Calculated properties

In the lab, BiOBr (P4/nmm) shows a band gap of 2.75 eV. tetragonal BiOBr in P4/nmm was studied in PBE+D3(BJ), where its calculated energy gap equals 2.16 eV.
PbTiCa2O6 in Fm-3m was studied in LAK, where its formation energy from the elements equals -2.53 eV atom⁻¹.